hybrid DFT (HSE06) run on rubidium yttrium chloride Rb3YCl6 [#225] finished: calculated least direct gap = 6.01 eV
r2SCAN+rVV10 run on Cs3Rb3Se2S4 [P-62m] finished: net moment = 0.00 μB per atom
DFT (r2SCAN) run on radium barium oxide Ra4BaO5 [#194] finished: density = 8.11 g/cm³, cohesive energy = 4.77 eV/atom
DFT (r2SCAN) run on copper beryllium aluminum selenide CuBe2AlSe4 [#7] finished: electronic permittivity by r2SCAN = 6.17